At the MACE-MPA-0 (machine-learned potential) level, neutral Va_Sb (next to 4 Ga) in ordered In0.25Ga0.75Sb [Pmm2] (32-atom host supercell, chemical potentials taken from the elemental phases) (remark: doubtful) shows a formation enthalpy of 2.50 eV.
According to SevenNet-0 (machine-learned potential), Mg2Y2Cu [Ibam] has a volume of 24.5 Å3/atom.